PBEsol predicts that ScInO$_3$ in P2/m (at the lattice parameters of GaInO$_3$) has an electron band mass of 0.55 m0.
SevenNet-l3i5 (machine-learned potential) gives Ru$_4$Ni$_5$ in I4/mmm a K$_0$ of 204 GPa.
PBEsol gives monoclinic Ba$_2$BiTaO$_6$ (biaxial ε$_∥$ = +1.5%, (010) plane) (remark: doubtful) a hole eff. mass (directional harmonic avg.) of 0.436 m0.
LMBJ gives RbSr2BiO5 in Immm (remark: doubtful) a hole eff. mass (directional harmonic avg.) of 3.797 m0.
HSE06 predicts that Mn$_3$CoFe$_6$Ni$_6$ in I4mm (+1.5% [001] uniaxial strain) has a magnetization M of 2.2 Bohr magnetons per atom.
PBEsol+DMFT predicts that Pd8TeSe in C2 has a largest paramagnetic-state d-shell local moment at long times of 0.039 μ_B, a largest unscreened (instantaneous) d-shell local moment of 0.708 μ_B and a quasiparticle mass enhancement of 1.081.
PBEsol predicts that HfRh$_5$ in Cmmm (at p = 6 GPa) has a mean density of states in a window of roughly ±0.2 eV centred on E$_F$ of 1.089 states/eV per atom.
LDA predicts that Pd$_3$PtTe$_6$ in R3m (remark: doubtful: it includes the strain energy of another functional's geometry) has a heat of formation of -0.3 eV/atom.
SevenNet-0 (machine-learned potential) gives In6AlPSb6 in Imm2 a heat of formation of -0.1 eV/atom.
B3LYP predicts that SeO$_2$ in P4$_2$/mbc (strained +2.25% in shear between [110] and [001]) has a calculated lowest direct bandgap of 5.628 eV and a median optical transition energy of 8.948 eV.
BLYP gives WNi in Pmma (remark: without LO-TO splitting) an ω$_{max}$(Γ) of 221 cm⁻¹.
PBEsol gives CsKNaSb in P$\bar{3}$m1 an electron band mass of 0.14 m0.
AM05 gives T′-La$_2$CuO$_4$ a mean density of states in a window of roughly ±0.2 eV centred on E$_F$ of 0.158 states/eV per atom.
r2SCAN predicts that chalcopyrite BeGeN$_2$ has an elastic stiffness constant C$_{13}$ of 140.3 GPa, an elastic stiffness constant C$_{33}$ of 358.1 GPa, an elastic stiffness constant C$_{44}$ of 204.5 GPa, a Poisson's ratio (Hill) of 0.203, a longitudinal acoustic velocity (polycrystalline average) of 9.136 km s⁻¹ and a transverse sound velocity v$_t$ of the polycrystalline aggregate of 5.576 km s⁻¹.
PET-MAD-S 1.6 (machine-learned potential) predicts that Zn3CdGa2N2O4 in P1 (+0.75% uniaxial strain along [100]) has a ΔE vs. the undeformed cell of 0.417 meV atom⁻¹ and an applied uniaxial stress (σ > 0 for tension) of 1.478 GPa.
PET-OMat-S (machine-learned potential) gives CoNi7Si2Ge2 in Pm (-1% biaxial strain in the (010) plane) a volume per atom of 11 A^3/atom.
r2SCAN gives Ti$_4$C$_2$AsSe in P$\bar{6}$m2 a heat of formation of -1.1 eV/atom.
PBEsol+DMFT gives NaMnO2 in P-1 (on the lattice of AgMnO2) a calculated E$_g$ of 1.0 eV.
HISS gives Sr$_2$PtAuGa$_{12}$ in I4/mmm (biaxial ε$_∥$ = +2%, (100) plane) a volume per atom of 20 A^3/atom.
Stillinger-Weber (force field) gives ordered Hg$_{0.4}$Cd$_{0.6}$S$_{0.2}$Se$_{0.8}$ in R3m a volume per atom of 27 A^3/atom.
HSE06 predicts that Ti in Fm-3m has a mean density of states in a window of roughly ±0.2 eV centred on E$_F$ of 1.052 states/eV per atom, a ⟨v$_F$⟩ of 4.345 10⁵ m/s, a modulus of rigidity (Hill average) of 57.19 GPa, a modulus of elasticity (Hill average) of 147.9 GPa, a Poisson's ratio (Hill) of 0.293 and a longitudinal acoustic velocity (polycrystalline average) of 6.526 km s⁻¹. Experimentally, Ti (P63/mmc) has a shear modulus of 43 GPa (approximate), a Poisson's ratio of 0.322 (300 K) and a longitudinal speed of sound of 6000 m/s, or 6 km/s (293 K). Experimentally, Ti (α, hcp, P63/mmc) has a Young's modulus of 116 GPa (annealed).
CHGNet 0.3.0 (machine-learned potential) gives Mo2As3 in C2/m (-2% uniaxial strain along [001]) a volume per atom of 17 A^3/atom.
r2SCAN+D3(BJ) predicts that As$_{10}$Te$_3$ in R$\bar{3}$m (at p = 1.5 GPa) has a calculated E$_g$ of 0.0 eV.
GAM gives Si$_7$GeSn$_6$ in Imm2 (at p = 2 GPa) a calculated E$_g$ of 0.0 eV.
MACE-MPA-0 (machine-learned potential) predicts that TiRu$_2$Ni in P4/mmm has a lowest ω$_{opt}$(Γ) (< 0 if imaginary) of 97.75 cm⁻¹.
HSE06 predicts that MgZrO$_3$ in R$\bar{3}$c has a volume per atom of 12 A^3/atom.
HSE06 gives ordered Cd$_{0.5}$Zn$_{0.5}$Se$_{0.5}$Te$_{0.5}$ in R3m (at the lattice parameters of MgZnSeTe) a calculated E$_g$ of 0.9 eV.
r2SCAN predicts that MoMnFeGa in F-43m has a mean density of states in a window of roughly ±0.2 eV centred on E$_F$ of 0.198 states/eV per atom, a ⟨v$_F$⟩ of 2.928 10⁵ m/s, a modulus of rigidity (Hill average) of 126.3 GPa, a modulus of elasticity (Hill average) of 324.8 GPa, an elastic stiffness constant C$_{11}$ of 400.0 GPa and an elastic stiffness constant C$_{12}$ of 179.3 GPa.
r2SCAN gives Ba$_2$Ag$_4$Sn$_3$Bi in P$\bar{4}$m2 a volume per atom of 28 A^3/atom.
PBEsol gives ordered Cd$_{0.8}$Mg$_{0.2}$S in I$\bar{4}$m2 a density of 4.330 g cm⁻³, a mean nearest-neighbor separation of 2.502 Å, a unit-cell edge length a of 4.106 Å, a unit cell dimension c of 28.86 Å and a mean distance between the magnesium site and the 4 closest atoms of 2.450 Å.
PBEsol gives CoCuAl in I4mm (+0.75% uniaxial strain along [100]) a mean density of states in a window of roughly ±0.2 eV centred on E$_F$ of 0.506 states/eV per atom and a ⟨v$_F$⟩ of 3.709 10⁵ m/s.
HSE06 gives Li10SiP2S12 in P42mc a volume per atom of 19 A^3/atom.